Computed values

Compound & Space group & Case & Functional & Remark & Result & experimental value \\
\hline
monoclinic iridium ditelluride & C2/m & (010) slab, 6.0 Å slab & r2SCAN & - & density of states within about 0.2 eV of the Fermi energy 0.548 states/eV per atom & - \\
WSi2 & - & (001) film, about 8 Å thick, with Ge for the outermost Si & PBEsol & - & workfunction 4.51 eV & - \\
monoclinic SnSSe & P2/m & P$_{Se}$ defect, 1 out of 8 & r²SCAN+D3(BJ) & - & unit-cell edge length a 5.956 Å; unit cell dimension b 3.764 Å; c-axis lattice parameter 6.503 Å; average distance from the dopant site to its 3 nearest neighbors 2.583 Å; per-atom volume change ΔV/V$_0$ -1.659 % & - \\
rutile ruthenia & - & (001) slab, 4.6 Å slab & PBEsol & - & workfunction 4.46 eV & RuO2 (P42/mnm): work function 4.9 eV \\
monoclinic Ge$_3$Si$_3$N$_8$ & Pm & - & r2SCAN & - & calculated largest energy gap near the Fermi level 3.876 eV; calculated energy of the lowest unoccupied state relative to the highest occupied state 3.876 eV & - \\
rhombohedral BaSc$_2$B$_2$O$_7$ & R32 & - & PBEsol & - & electron effective mass 0.63 m₀ & - \\
Cd2Sn3O8 & C2/m & - & r2SCAN & - & formation enthalpy -1.68 eV per atom & - \\
Ca2Ag7 & Cmcm & (001) surface, 21.4 Å film & SCAN & doubtful: it includes the strain energy of another functional's geometry & surface formation energy 0.89 J/m2 & - \\
hexagonal TaNbCN & P$\bar{6}$ & P$_{C}$ defect, doped with 16.7% phosphorus & r2SCAN & - & density of states within about 0.4 eV of the Fermi energy 0.302 states/eV per atom & - \\
tetragonal SnCd$_2$F$_6$ & I4/mmm & (100) slab, 5.9 Å slab & PBE & - & conduction band minimum below the vacuum level 4.11 eV & - \\
BaAg2SnSe4 & I222 & neutral Ag-on-Sn antisite, 32-atom cell & B3LYP & - & calculated energy of the lowest unoccupied state relative to the highest occupied state 0.907 eV; net spin magnetic moment per cell 1 μ_B; maximum local spin moment 0.155 μ_B & - \\
dhcp cobalt metal & - & (0001) slab, 10.1 Å slab & EAM (force field) & - & surface formation energy 2.31 J/m2 & Co (phase not stated): mean surface energy 2.282 J/m² (high temperature, printed temperature unit doubtful) \\
TiO2 & Pnma & - & PBE & - & formation enthalpy -3.03 eV per atom & TiO2 (phase not stated): formation enthalpy -939.7 kJ/mol (298.15 K) \\
2H-tungsten(IV) telluride & - & ultrathin sheet, number of layers: 4 & LDA & - & IP 4.88 eV & - \\
AlAs & - & (10-10) film, about 14 Å thick, with Sb for the outermost As & PBE+D3(BJ) & - & IP 4.43 eV & - \\
hexagonal tungsten mononitride & P6$_3$mc & (10$\bar{1}$0) slab, 10.0 Å slab & SevenNet-0 (machine-learned potential) & - & surface formation energy 1.17 J/m2 & - \\